At the r2SCAN+rVV10 level, a free-standing (001) film of 2 cation layers cut from polar orthorhombic (Pca21) HfO2 (polar axis c, with 2 H2O taken up on each face per 26 Å² cell) (remark: not checked against measurements; it may have no barrier to the lower form; only metastable) shows a spacing between cation layers 1 and 2 (counted from the polarization's positive face) of 2.598 Å.